## graphene with an adsorbed Ag_6 cluster, lowest-energy geometry found, no chemical reaction with the support
rev-vdW-DF2 results
remark: the same calculation in r2SCAN+rVV10 missed its lab check
binding energy per atom against isolated adatoms (positive if bound): 1.41 eV
energy per atom relative to the bulk metal: 1.18 eV
binding energy per atom against free atoms (positive if bound): 1.59 eV
energy to split into adsorbed clusters of 4 and 2 atoms: 2.01 eV
energy to split into adsorbed clusters of 3 and 3 atoms: 2.86 eV

## cleavage of the bond to I in SiIN(C(CH<sub>3</sub>)(NCH(CH<sub>3</sub>)<sub>2</sub>))(CH(CH<sub>3</sub>)<sub>2</sub>)* yielding SiN(C(CH<sub>3</sub>)(NCH(CH<sub>3</sub>)<sub>2</sub>))(CH(CH<sub>3</sub>)<sub>2</sub>)* and one I adatom on the Ni-terminated δ-Ni<sub>2</sub>Si(100) slab (bulk axes b < a < c)
harmonic transition-state theory on RPBE//rev-vdW-DF2 results
remark: the surface itself rearranges; the barrier may be too low, as DFT didn't follow the whole path
log10 of the backward rate constant in s⁻¹ (300 °C, per site at unit coverages): 3.3

## Al<sub>0.67</sub>Sc<sub>0.33</sub>N in the NaCl (B1) structure containing 8.33% magnesium and 8.33% hafnium on the metal sites, no applied stress, one SQS realization with cell contents Al<sub>24</sub>Sc<sub>16</sub>Hf<sub>4</sub>Mg<sub>4</sub>N<sub>48</sub>
LDA results
remark: the same calculation in HSE06 missed its lab check
theoretical band gap (counting any defect levels): 0.73 eV

## tetragonal rutile tin(IV) oxide, In dopant on a Sn site, ground-state configuration in each charge state
r²SCAN results
remark: not checked against measurements
relaxation volume (charge -1, Fermi level at the valence band top): 4.8 Å³
relaxation volume (charge -1, Fermi level at the conduction band bottom): -3.8 Å³
slope of the formation energy with tensile biaxial strain in the (001) plane (charge -1, Fermi level at the valence band top): -72 meV/%
slope of the formation energy with tensile strain under uniaxial stress along [100] (charge -1, Fermi level at the valence band top): -14 meV/%

## Si substituting for Mo at the coincidence interface of tetragonal MoSi2(110) with Ti(0001), substituting on the most open Mo site, one antisite atom per 0.71 nm², matched at 4:9 surface cells, rotated by 0.1°, Ti strained by 2.8% and 2.5%
r²SCAN results
remark: not checked against measurements; an idealized interface, with no sites tried inside the Ti
segregation energy from a substitutional site in bulk MoSi2 (negative if bound): -4.97 eV

## melt-quenched amorphous InGaZnO<sub>4</sub> (quench rate 3 K/ps), O atom (bonded to 1 In and 3 Zn at 1.93 to 2.16 Å), quenched sample no. 4, free of defects
LAK on r2SCAN geometries results
remark: such values missed their lab check; a learned potential made the glass; the sign means little, as η is near 1
quadrupole coupling C_Q of ¹⁷O: -2.38 MHz

## interstitial O in non-crystalline Ga-Zn oxide of metal ratio Ga:Zn = 1:2, site relaxing to a peroxide at q = 0, d(O–Ga) = 1.89 Å and d(O–Zn) = 2.03 Å on the first O, d(O–Zn) = 2.05, 2.23, 2.24 Å on the second
DD-PBE0 results
remark: a learned potential made the glass; not checked against measurements, and a related check on crystals missed; a single hole may be bound too weakly; one site in one model
effective correlation energy U: -0.26 eV

## β-Ga2O3 (C2/m), interstitial N, charge 0, spin 1/2, about C1 symmetry, nucleus: O with 1 N at 1.32 Å and 1 Ga at 1.90 Å, 1.32 Å from the atom with the most spin
DD-PBE0 on HSE06 geometries results
remark: the sign means little, as η is near 1
quadrupole coupling eQVzz/h of ¹⁷O: 11.0 MHz

## Al(C<sub>2</sub>H<sub>5</sub>)<sub>2</sub>(acac) on RhAl(110) terminated by both Al and Rh, acac: acetylacetonate
r2SCAN+rVV10//rev-vdW-DF2 results
remark: the same calculation in rev-vdW-DF2 missed its lab check on binding energies
harmonic free energy of adsorption at 10 Pa (200 °C): -0.35 eV
harmonic free energy of adsorption at 10 Pa (300 °C): 0.00 eV
harmonic free energy of adsorption at 10 Pa (400 °C): 0.35 eV

## the gas-phase dissociation SiS2 → SiS + S
r2SCAN-D4//ωB97X-D3(BJ) results
remark: not checked against measurements
bond dissociation energy at 0 K: 3.71 eV

## Zn/Hf co-substituted wurtzite AlN with cation-site fractions of 8.33% Zn and 8.33% Hf, film orientation (0001), +3% biaxial strain, Al<sub>40</sub>Zn<sub>4</sub>Hf<sub>4</sub>N<sub>48</sub> simulation cell, one quasi-random structure
r2SCAN+rVV10 results
density: 4.203 g/cm³
effective polar phonon frequency (perpendicular to c): 590 cm-1
effective polar phonon frequency (along c): 500 cm-1

## gas-phase reaction CFClBrI⁻ → CFClI + Br⁻
ωB97M-V//ωB97X-D3(BJ) results
remark: not checked against measurements
dissociation energy at 0 K: 0.84 eV

## bare W(110), reaction SiH(NMe2)3 → Si(NMe2)3* + H* (SiH(NMe2)3 = tris(dimethylamino)silane) at a full inhibitor layer of (dimethylamino)trimethylsilane (bound by SiMe3(NMe2) → SiC5H14N* + ½ H2; 2.0 per nm²), 1.48 nm² cell, gas at 10 Pa
transition-state theory on rev-vdW-DF2//r2SCAN+rVV10 results
remark: not checked against measurements; a product has no bond to the surface, and might desorb; from a constrained structure, not a true saddle; other bonds change too; with estimated vibrations
log10 of the reverse rate constant in s⁻¹ (250 °C): -18.1

## oxygen vacancy in amorphous indium–gallium oxide (In:Ga atomic ratio 1:5), model 5 (180 atoms/cell)
r2SCAN + transition-state theory results
remark: a learned potential made the glass; not checked against measurements
activation energy of the defect's diffusivity (charge +2, 100 to 400 °C): 1.37 eV
log10 of the diffusivity's Arrhenius prefactor in cm²/s (charge +2, 100 to 400 °C): -1.5

## H solute at the (10-11)[1-210] STGB in hcp Ru, interstitial occupancy, solute areal density of 2.53×10¹⁴ cm⁻²
PBEsol + Landauer transport results
remark: the same calculation in r2SCAN missed its lab check on pure metals' clean boundaries
specific resistance added to the clean boundary's: 0.018 fΩ m²
specific resistance: 0.301 fΩ m²
mean electron reflection probability: 32.7 %
Landauer conductance per area: 1.087 ×10¹⁵ S/m²

## [Cu(HPO<sub>4</sub>)(H<sub>2</sub>O)<sub>4</sub>]⁰(aq), square pyramidal, doublet, ligand bound by 1 phosphoryl O, protonated at phosphoryl O; ligand, in any protonation state: phosphate
ωB97M-V/SMD//B3LYP-D4 with no outer waters results
HOMO energy: -9.799 eV
LUMO energy (may be a diffuse state): -0.738 eV
continuum solvation energy: -274.6 kJ/mol
dipole moment: 19.86 D